Ba₂RuPbS₆ (P4/mmm) was studied in PBEsol, where its net magnetic moment equals 0.30 μB/atom.
Within LDA, FeNi₉Pd₂ (P4/mmm) is found to have a net magnetic moment of 0.77 μB/atom.
Within r²SCAN, FeSeO₄ (Cmcm) (remark: not the ground state) is found to have a net magnetic moment of 0.67 μB/atom.
Within WC, Mo₂RuCo₃ (R3̄m) is found to have a net magnetic moment of 0.51 μB/atom.